Calculated properties

Calculations on the etch step (*NH)2(*O)Si(OH) + HF(g) + NH3(g) → (*NH)2(*O)SiF + H2O(g) + NH3(g) (HF replacing OH, with NH3 as the proton's relay) on amorphous Si2N2O surface with 1.7 NH2/nm², 3.4 OH/nm² and 3.4 NH/nm² (reacting Si: initial d(Si-O) = 1.62, 1.66 Å, d(Si-N) = 1.70, 1.73 Å, 1.62 Å bond broken, 1.18 nm² supercell) with RPBE//r²SCAN+rVV10 (remark: r2SCAN+rVV10 missed its lab check on barriers; a higher saddle may lie on the way; its edge-sharing tetrahedra may be unusually reactive; one patch of a glass that a learned potential made; one site of one small amorphous model; the saddle covers only a later part of the step; the surface is metastable, as it has a lower form) yield an E_TS (relative to separated reactants) of 0.46 eV.
Calculations on the reaction Si-C + HBr → Si-Br + H-C of one molecule with one Si-C bond in amorphous SiC:H with a hydrogen content of 42 at.% (simulation cell Si40C44H60) (one representative site: d(Si–C) = 1.92 Å, attacked Si neighbors 4 C, leaving C neighbors 2 H + 2 Si, ∠Si–C–X = 103°, 109°, 120° from this bond) with r²SCAN on r²SCAN+rVV10 geometries (remark: barely checked against measurements; the glass is a bond-switching model; other bonds change too; probably about 0.2 eV too low, to judge by coupled cluster on molecules; the highest of 2 saddles; a higher saddle may lie on the way) yield a transition state energy E_TS (referenced to the free gas and pristine glass) of 3.80 eV and a reaction barrier measured from the molecule's most stable state beside the bond of 0.31 eV.
Calculations on the reaction O-H* + WF6 → O-WF5* + HF (first ligand exchange) on hydroxylated bixbyite Y2O3(111), with 3.1 bridging OH per nm² (1.94 nm² cell) with rev-vdW-DF2//r²SCAN+rVV10 (remark: r2SCAN+rVV10 missed its lab check on barriers; a higher saddle may lie on the way; other bonds change too) yield a TS energy vs. separated reactants of -1.25 eV and a reverse barrier height with respect to the products in their adsorbed state of 1.54 eV.
With r²SCAN+rVV10, we obtain for the reaction La-O-H* + Zr(NMe2)4 → La-O-Zr(NMe2)3* + HNMe2 (next cycle's ligand exchange; following O-H* + LaCp3 → O-La(C5H5)2* + CpH and then O-La(C5H5)2* + H2O → O-La(C5H5)(OH)* + CpH and then O-La(C5H5)(OH)* + H2O → O-La(OH)2* + CpH; the grafted La is bonded to two O and two OH of the surface) on α-cristobalite SiO2(101) slab with 4.9 single Si–OH groups per square nanometer of surface (in-plane supercell area of 1.63 nm²) (remark: this method missed its lab check on barriers; a barrierless path may exist; a lower path may exist; the starting surface has a lower form) an energy of the transition state with respect to the infinitely separated reactants of -1.79 eV, a back-reaction barrier from the surface-bound products of 1.18 eV and an effective activation barrier E_eff (maximum height of any state above any preceding state, desorption included) of 1.12 eV.
Calculations on the reaction Al-N + H2 → Al-H + H-N of one molecule with one Al-N bond in glassy Al3O3N (for one 2.04 Å bond picked to give a low-energy transition state, where N bonded to 4 Al (at 107°, 110° and 112° to the bond) is displaced from Al bonded to 1 O and 3 N) with r²SCAN on r²SCAN+rVV10 geometries (remark: barely checked against measurements; a learned potential made the glass; other bonds change too; probably about 0.2 eV too low, to judge by coupled cluster on molecules; the search is unsure in glasses with a metal) yield a transition state energy E_TS (referenced to the free gas and pristine glass) of 1.34 eV and a reaction barrier measured from the molecule's most stable state beside the bond of 0.56 eV.
Calculations on the reaction SiH2(g) + H* → SiH3* (insertion in a surface bond) at a surface N atom on H-precovered InN(000-1) (three out of four top-layer atoms carry H, 1.30 nm² simulation cell) with r²SCAN+rVV10 (remark: not checked against measurements; a higher saddle may lie on the way; a lower path may exist; a structure isn't fully relaxed) yield a TS energy vs. separated reactants of -0.15 eV.
Calculations on the etch step (*Ge)2GeBr2 + Br(g) → (*Ge)GeBr3 + *Ge• (Br• breaking the Ge-Ge back bond; once the site has reacted with 1 Br2) on Ge(100)-(2×1):Br with one Br on each dimer atom (surface area of 1.28 nm² per cell) with RPBE//r²SCAN+rVV10 (remark: r2SCAN+rVV10 missed its lab check on barriers; includes the strain of a crowded layer; its electronic state is in doubt; one ligand starts as a bridge to another atom; other bonds change too; semilocal DFT tends to lower or remove radicals' barriers; without the halogen atom's spin-orbit coupling) yield an E_TS relative to the separated reactants of 0.43 eV.
Calculations on the etch step (*Si)(*SiH)2Si• + FNO(g) → (*Si)(*SiH)2SiF + NO(g) (the dangling bond taking F from FNO) on Si(110):H (1 H per top Si) (simulation cell of 1.25 nm²) with HSE06-D3(BJ)//r²SCAN+rVV10 with a CCSD(T) cluster correction (remark: this method missed its lab check on barriers; other bonds change too; semilocal DFT tends to lower or remove radicals' barriers) yield an E_TS (relative to separated reactants) of -0.84 eV.
Calculations on the reaction Te-O + H2O → Te-OH + H-O of one molecule with one Te-O bond in glassy TeO2 (lowest value found among bonds of this type) with r²SCAN on r²SCAN+rVV10 geometries (remark: barely checked against measurements; a learned potential made the glass; probably about 0.2 eV too low, to judge by coupled cluster on molecules; the molecule may have easier ways to react; a higher saddle may lie on the way) yield a transition state energy E_TS (referenced to the free gas and pristine glass) of 0.29 eV.
Calculations on the reaction Si-H + HCl → Si-Cl + H2 of one molecule with one Si-H bond in silicon-rich hydrogenated amorphous silicon nitride (SiN:H) with 13% H (modelled as Si52N56H16) (mean over 3 typical bonds) with r²SCAN+rVV10 (remark: barely checked against measurements; the glass is a bond-switching model; probably about 0.2 eV too low, to judge by coupled cluster on molecules; many such bonds gave no path; at some sites a higher saddle may lie on the way) yield a transition state energy E_TS (referenced to the free gas and pristine glass) of 1.37 eV and a reaction barrier measured from the molecule's most stable state beside the bond of 1.40 eV.
Calculations on the reaction Si-O + NH3 → Si-NH2 + H-O of one molecule with one Si-O bond in glassy ZrSiO4 (attack at Si with 4 O nearest neighbors, breaking a typical 1.68 Å bond to O, which has 2 Si and 1 Zr neighbors and bond angles of 87° and 123° with that bond) with r²SCAN on r²SCAN+rVV10 geometries (remark: barely checked against measurements; a learned potential made the glass; other bonds change too; probably about 0.2 eV too low, to judge by coupled cluster on molecules; the search is unsure in glasses with a metal; the highest of 3 saddles; a higher saddle may lie on the way) yield a transition state energy E_TS (referenced to the free gas and pristine glass) of 2.56 eV.
With r²SCAN+rVV10, we obtain for the reaction Al-O + H2 → Al-H + H-O of one molecule with one Al-O bond in glassy Zr2Al2O7 (attack at Al with 5 O nearest neighbors, breaking a typical 1.83 Å bond to O, which has 2 Al and 1 Zr neighbors and bond angles of 105° and 152° with that bond) (remark: barely checked against measurements; a learned potential made the glass; other bonds change too; probably about 0.2 eV too low, to judge by coupled cluster on molecules; the search is unsure in glasses with a metal) a transition state energy E_TS (referenced to the free gas and pristine glass) of 2.06 eV and a reaction barrier measured from the molecule's most stable state beside the bond of 1.47 eV.